At the PBEsol level, HfTaN₂ (No. 38) (+1% uniaxial strain along [001]) shows a calculated band gap of 0.00 eV. At the LDA level, AlBN₂ (No. 187) (remark: doubtful: it includes the strain energy of another functional's geometry) shows a formation energy of -0.84 eV per atom.